According to PBEsol, C49 ZrSi₂(001) (5.5 Å thick film) has a WF of 4.31 eV. As measured, ZrSi2 (Cmcm) has a work function of 3.9 eV (approximate mid-value of reported values).
At the LDA level, the (110) surface of ZrAlC2 [P4/mmm] (4.6 Å film) shows a WF of 4.44 eV.